{"formula": "NaCa₂PuTe₄", "sg": "P2/m", "xc": "r2SCAN+rVV10", "minimum plutonium–tellurium bond distance d_min [Å]": 3.12, "minimum calcium–tellurium bond distance d_min [Å]": 3.15, "minimum sodium–tellurium bond distance d_min [Å]": 3.15}
{"formula": "Sc₆Zn₅Ge", "sg": "Cmmm", "xc": "r²SCAN", "minimum scandium–zinc bond distance d_min [Å]": 2.78, "minimum scandium–germanium bond distance d_min [Å]": 2.87}